Simulation summary

## MgV3N [Pm-3m]
r²SCAN results
mean atomic volume: 12.8 Å3/atom

## InCu4Mg [F-43m, #216]
vdW-DF-cx results
density of states N(E) averaged over approximately E_F ± 0.2 eV: 0.450 states/eV per atom

## Zn2TiSe4 [I-42m]
GGA-PBEsol results
wavenumber of the lowest-lying optical phonon at the Brillouin zone centre (negative if imaginary): 59.64 cm^-1

## tetragonal CHN [I4mm, #107], at 2 GPa
HSE06+D3 results
theoretical E_g^dir: 8.145 eV

## PuGa2 [P6/mmm]
HSE results
remark: doubtful: it relaxed to a cell whose proportions differ from the given one's by over 8%
theoretical energy band gap: 0.00 eV

## Ga2In2NSb3 [R-3m, #166]
GGA-PBEsol results
mean atomic volume: 21.3 Å3/atom

## BaK2SiSe4 [I-42m, #121]
HSE results
theoretical E_g^dir: 3.421 eV

## BiZnEu [P63/mmc, #194]
GGA-PBEsol results
mean atomic volume: 25.5 Å3/atom

## CuNaSe [P63/mmc, #194]
DFT-LDA results
wavenumber of the lowest-lying optical phonon at the Brillouin zone centre (negative if imaginary): 51.71 cm^-1

## Co2ReSi [Fm-3m, #225]
PBEsol+DMFT results
largest lasting magnetic moment of any d shell in the paramagnetic regime: 0.403 μ_B
max. instantaneous d moment: 1.431 μ_B
mass enhancement factor: 1.432

## Ni3CoTaZr [Cc, #9]
EAM (force field) results
bulk modulus K: 162 GPa

## La2FePdGe4 [Amm2], spins alternating (100) planes
SOGGA results
theoretical energy band gap: 0.00 eV

## Mo2Re2S5TeSe2 [Pm], +0.5% uniaxial strain along [100]
rVV10 results
mean atomic volume: 20.1 Å3/atom

## Zr4TiMg5 [P4/mmm], -1% biaxial strain in the (001) plane
GGA-PBEsol results
mean atomic volume: 20.6 Å3/atom

## Mg3Sb2O8 [Cmce]
r²SCAN results
mean atomic volume: 11.9 Å3/atom

## AgAl7 [Fm-3m]
HSE results
theoretical energy band gap: 0.00 eV

## In6NiCuPd4 [I4/mmm, #139]
r²SCAN results
bulk modulus K: 127 GPa

## GaMnCo2 [P4/mmm, #123], P4/mmm starting geometry (form 1)
SevenNet-l3i5 (machine-learned potential) results
remark: doubtful: it relaxed to a cell whose proportions differ from the given one's by over 8%
mean atomic volume: 11.8 Å3/atom

## Ag2Ge3 [P63/mmc]
r²SCAN results
remark: doubtful: it relaxed to a cell whose proportions differ from the given one's by over 8%
theoretical energy band gap: 0.00 eV

## RhBa3C3N3 [P63/m, #176], uniaxially strained by +1.6% along [11-20]
HSE results
theoretical E_g^dir: 1.540 eV

## CuAlTe2 [I-42d], -2.25% uniaxial strain along [001], other dimensions held
GGA-PBEsol results
direction-averaged hole mass m_h (harmonic mean): 0.243 m0
energy relative to the unstrained structure: 3.562 meV/atom
uniaxial tensile stress (negative in compression): -1.846 GPa

## Ga2Cu3Ni3 [Pmmm, #47], biaxially strained by -1.5% in the (010) plane
r²SCAN results
density of states N(E) averaged over approximately E_F ± 0.2 eV: 0.355 states/eV per atom
energy relative to the unstrained structure: 4.080 meV/atom
⟨σ_∥⟩ (tension positive): -3.952 GPa

## CuAu2La2 [C2/m, #12]
GGA-PBEsol results
density of states N(E) averaged over approximately E_F ± 0.2 eV: 0.747 states/eV per atom

## YCsS2 [R-3m, #166]
r²SCAN0 results
theoretical energy band gap: 4.06 eV

## W2NbTa3C3 [P3m1, #156], ordered P3m1 structure with 12% unlike-atom pairs
PET-OMAD-S (machine-learned potential) results
Debye temperature (elastic): 381.9 K

## ZnCdTe2 [P-4m2, #115], uniaxially strained by +2% along [110]
HSE results
theoretical energy band gap: 1.69 eV

## Sn4Se3Te, sheet, +0.75% biaxial strain in its plane
DFT-LDA results
remark: doubtful
electron band mass: 0.16 m0

## C6H15Cl3CuN2O [Pna21, #33]
HLE17 results
maximum site-projected spin moment: 0.503 μ_B

## HgRuBa2N [P4/mmm, #123]
HISS results
mean atomic volume: 25.7 Å3/atom

## Al2HgAgO4 [P-6m2, #187]
SCAN results
density of states N(E) averaged over approximately E_F ± 0.2 eV: 0.385 states/eV per atom

## CuS [F-43m, #216]
RPA@r²SCAN results
formation energy per atom: -0.24 eV atom⁻¹
experimental value: CuS (covellite, P63/mmc): formation enthalpy -53.1 kJ/mol (298.15 K)

## CaOF [C2/m, #12], biaxially strained by +3.6% in the (001) plane
HSE results
theoretical E_g^dir: 6.156 eV
⟨σ_∥⟩ (tension positive): 4.502 GPa